## ordered CsSr0.5Ca0.5Bi (space group Pmc2_1)
DFT-HSE06 results
calculated least direct gap: 1.60 eV

## Tl2Zn2Pt3S6 (space group R-3m)
DFT-HSE06 results
calculated least direct gap: 1.36 eV

## Ba2AgIO6 (space group Fm-3m)
DFT-HSE06 results
calculated least direct gap: 1.68 eV

## Cs2KScF6 (space group Fm-3m)
DFT-HSE06 results
calculated least direct gap: 9.17 eV